O⁻ formation from gaseous ClNO by electron-induced ion-pair dissociation, leaving NCl⁺ by B2GP-PLYP-D3(BJ)//ωB97X-D3(BJ) (remark: not checked against measurements) => thermochemical onset at 0 K 14.67 eV
the gas-phase ion-pair formation e⁻ + Ge(OH)(OiPr) → Ge(OiPr)⁺ + OH⁻ + e⁻ by PBE0-D3(BJ)//ωB97X-D3(BJ) (remark: not checked against measurements) => thermochemical onset at 0 K 9.14 eV
the gas-phase dissociative electron attachment e⁻ + SiMe3F → SiMe2F + CH3⁻ by B2GP-PLYP-D3(BJ)//ωB97X-D3(BJ) (remark: not checked against measurements) => thermochemical onset at 0 K 4.00 eV
O⁻ formation from gaseous SOF4 by electron-induced ion-pair dissociation, leaving SF4⁺ by CCSD(T)//ωB97X-D3(BJ) (remark: not checked against measurements) => thermochemical onset at 0 K 14.08 eV
Mn(OAc)(g) + e⁻ → Mn(g) + OAc⁻(g) by B2GP-PLYP-D3(BJ)//ωB97X-D3(BJ) (remark: not checked against measurements) => thermochemical onset at 0 K 0.47 eV
electron-attachment-induced cleavage of vapor-phase SiHBrI2 into neutral SiBrI2 and the atomic hydrogen anion by r2SCAN-D4//ωB97X-D3(BJ) (remark: not checked against measurements) => thermochemical onset at 0 K 2.69 eV
gas-phase electron-impact dissociative ionization e + SbO2(OH) → SbO(OH)⁺ + O + 2e by PBE0-D3(BJ)//ωB97X-D3(BJ) (remark: not checked against measurements) => thermochemical onset at 0 K 11.75 eV
the gas-phase dissociative ionization e⁻ + CBrI → CBr⁺ + I + 2 e⁻ by B2GP-PLYP-D3(BJ)//ωB97X-D3(BJ) (remark: this method's mean absolute error is over its lab check's limit) => thermochemical onset at 0 K 10.71 eV
the gas-phase dissociative electron attachment e⁻ + InFI → InF + I⁻ by ωB97M-V//ωB97X-D3(BJ) (remark: not checked against measurements) => thermochemical onset at 0 K -2.26 eV
gas-phase negative ion formation via e⁻ + SbOBr3 → SbBr3⁻ + O by ωB97M-V//ωB97X-D3(BJ) (remark: not checked against measurements) => thermochemical onset at 0 K 0.23 eV
the gas-phase dissociative electron attachment e⁻ + AlMe2(vinyl) → AlMe(vinyl) + CH3⁻ by CCSD(T)//ωB97X-D3(BJ) (remark: not checked against measurements) => thermochemical onset at 0 K 3.51 eV
process e⁻ + Si(CF3)Cl2 → SiCl2⁻ + CF3 (DEA, gas phase) by CCSD(T)//ωB97X-D3(BJ) (remark: not checked against measurements) => thermochemical onset at 0 K 0.53 eV
reaction SnH3(CF3)(g) + e⁻ → SnH3(g) + CF3⁺(g) + 2e⁻ by CCSD(T)//ωB97X-D3(BJ) (remark: not checked against measurements) => thermochemical onset at 0 K 11.92 eV
gas-phase dissociative ionization e⁻ + PCl2(OiPr) → PCl2⁺ + OiPr + 2 e⁻ by B2GP-PLYP-D3(BJ)//ωB97X-D3(BJ) (remark: not checked against measurements) => thermochemical onset at 0 K 12.44 eV
gas-phase negative ion formation via e⁻ + SeOBr → SeO⁻ + Br by PBE0-D3(BJ)//ωB97X-D3(BJ) (remark: not checked against measurements) => thermochemical onset at 0 K 0.51 eV
gas-phase dissociative ionization e⁻ + TaF4(NHtBu) → TaF3(NHtBu) + F⁺ + 2 e⁻ by ωB97M-V//ωB97X-D3(BJ) (remark: not checked against measurements) => thermochemical onset at 0 K 23.57 eV